Calculated properties

HSE06-D3(BJ)//r2SCAN+rVV10 with a ωB97M-V cluster correction predicts that the etch step (*O)3SiF + HF(g) + NH3(g) → (*O)2SiF2 + *OH + NH3(g) (HF breaking the Si-O back bond, with NH3 as the proton's relay) on α-quartz SiO2(10-10) with 7.6 vicinal silanols per nm² (1.31 nm² cell) (remark: not checked against measurements; a proton is already shared or passed in the adsorbed state; the reference surface relaxed to a lower form) has an E(slab with both reactants co-adsorbed) − E(slab) − ΣE(isolated molecules) of -1.91 eV. r²SCAN gives a pair made of a C-on-Si antisite defect and P on the Si site in 3C-CSi (3C polytype, charge +1, Cs symmetry, local vibrational mode: the 2nd highest of 6, mostly of atoms other than the defect's C and P, in a phonon gap) a fraction of the mode's kinetic energy on a C atom 1.84 Å from the defect's P atom of 0.03.